## RhC6N6H3 (space group P-31m)
optB88-vdW+U results
theoretical minimum vertical band gap: 5.309 eV

## Ga4Al3PAs6 (space group R3m)
HSE06 results
length of lattice vector a: 3.993 Å
cell length c: 68.45 Å
mass per unit volume: 4.428 g cm⁻³
avg. NN distance r_NN: 2.436 Å

## USn (space group R-3m)
PBEsol results
volume per atom: 23 Å^3/atom

## TaSn3S2Se6 (space group P2/m)
HSE06 results
density of states within about 0.4 eV of the Fermi energy: 0.128 states/eV per atom